When tetragonal Bi<sub>2</sub>AgY (P4/nmm) is calculated with r2SCAN+rVV10, the degree of current spin polarization (negative when minority-spin dominated) is 0.0 %, the root-mean-square Fermi speed ⟨v_F²⟩^(1/2) is 8.83 10⁵ m/s, the ħω_p (minimum over directions) is 2.93 eV, the product of bulk resistivity and electron mean free path is 22.1 10⁻¹⁶ Ω m², the ρλ figure of merit along the optimum axis is 18.1 10⁻¹⁶ Ω m² and the product of bulk resistivity and mean free path along the least favourable axis is 39.7 10⁻¹⁶ Ω m².
When Sr2OsN3 (Imm2) is calculated with r2SCAN meta-GGA, the degree of current spin polarization (negative when minority-spin dominated) is 0.0 %, the ħω_p (minimum over directions) is 0.19 eV, the highest plasma energy ħω_p calculated with r2SCAN is 5.33 eV, the product of bulk resistivity and electron mean free path is 47.1 10⁻¹⁶ Ω m², the ρλ figure of merit along the optimum axis is 16.1 10⁻¹⁶ Ω m² and the root-mean-square Fermi speed ⟨v_F²⟩^(1/2) is 9.37 10⁵ m/s.
When TaSe2S (P21/m) is calculated with r2SCAN+rVV10, the degree of current spin polarization (negative when minority-spin dominated) is 0.0 %, the root-mean-square Fermi speed ⟨v_F²⟩^(1/2) is 8.86 10⁵ m/s, the ħω_p (minimum over directions) is 1.60 eV, the product of bulk resistivity and electron mean free path is 19.4 10⁻¹⁶ Ω m², the ρλ figure of merit along the optimum axis is 10.3 10⁻¹⁶ Ω m² and the product of bulk resistivity and mean free path along the least favourable axis is 91.3 10⁻¹⁶ Ω m².
We ran r2SCAN meta-GGA on monoclinic GaV<sub>3</sub>Nb<sub>2</sub> (Cm) and found that its degree of current spin polarization (negative when minority-spin dominated) is 0.0 %, its ħω_p (minimum over directions) is 1.66 eV, its largest principal plasma frequency is 2.11 eV, its product of bulk resistivity and electron mean free path is 24.5 10⁻¹⁶ Ω m², its ρλ figure of merit along the optimum axis is 19.9 10⁻¹⁶ Ω m² and its product of bulk resistivity and mean free path along the least favourable axis is 28.4 10⁻¹⁶ Ω m².
We ran r2SCAN meta-GGA on cubic Ir<sub>3</sub>Fe (Pm-3m) and found that its degree of current spin polarization (negative when minority-spin dominated) is 0.0 %, its ħω_p (minimum over directions) is 5.01 eV, its largest principal plasma frequency is 5.01 eV, its product of bulk resistivity and electron mean free path is 8.4 10⁻¹⁶ Ω m², its ρλ figure of merit along the optimum axis is 8.4 10⁻¹⁶ Ω m² and its product of bulk resistivity and mean free path along the least favourable axis is 8.4 10⁻¹⁶ Ω m².
When NdPt2O4 (I41/a) is calculated with r2SCAN+rVV10, the degree of current spin polarization (negative when minority-spin dominated) is 0.0 %, the root-mean-square Fermi speed ⟨v_F²⟩^(1/2) is 2.78 10⁵ m/s, the product of bulk resistivity and electron mean free path is 22.8 10⁻¹⁶ Ω m², the ρλ figure of merit along the optimum axis is 15.7 10⁻¹⁶ Ω m², the largest principal plasma frequency is 3.66 eV and the ħω_p,max − ħω_p,min is 3.18 eV.
When Cs2Mo3As3 (P-6m2) is calculated with r2SCAN+rVV10, the degree of current spin polarization (negative when minority-spin dominated) is 0.0 %, the Fermi velocity is 2.64 10⁵ m/s, the ħω_p (minimum over directions) is 0.61 eV, the product of bulk resistivity and electron mean free path is 65.2 10⁻¹⁶ Ω m², the ρλ figure of merit along the optimum axis is 27.6 10⁻¹⁶ Ω m² and the product of bulk resistivity and mean free path along the least favourable axis is 205.5 10⁻¹⁶ Ω m².
We ran r2SCAN meta-GGA on orthorhombic NbHfP (Pnma) and found that its degree of current spin polarization (negative when minority-spin dominated) is 0.0 %, its ħω_p (minimum over directions) is 2.95 eV, its largest principal plasma frequency is 3.62 eV, its product of bulk resistivity and electron mean free path is 18.6 10⁻¹⁶ Ω m², its ρλ figure of merit along the optimum axis is 16.3 10⁻¹⁶ Ω m² and its product of bulk resistivity and mean free path along the least favourable axis is 23.8 10⁻¹⁶ Ω m².